Computed values

According to transition-state theory on r²SCAN+rVV10, the ligand transfer F* + NbCl5 → Cl* + NbFCl4, which hands Cl to a top Si atom (originally bonded to 3 O and 1 F) on amorphous SiO2 with 4.1 F/nm² (surface unit cell of 1.45 nm²) (remark: this method missed its lab check on barriers; one patch of a glass that a learned potential made; the surface is metastable, as it has a lower form) has a log10 of the rate of crossing the barrier in s⁻¹ (from the gas at 1 Torr, per free site, 150 °C) of -7.9, a log10 of the rate of crossing the barrier in s⁻¹ (from the gas at 1 Torr, per free site, 250 °C) of -6.4, a log10 of the rate of crossing the barrier in s⁻¹ (from the gas at 1 Torr, per free site, 350 °C) of -5.4, a log10 of the rate constant of crossing the barrier in s⁻¹ (from the adsorbed state, 150 °C) of -3.3, a log10 of the rate constant of crossing the barrier in s⁻¹ (from the adsorbed state, 250 °C) of -0.4 and a log10 of the rate constant of crossing the barrier in s⁻¹ (from the adsorbed state, 350 °C) of 1.5.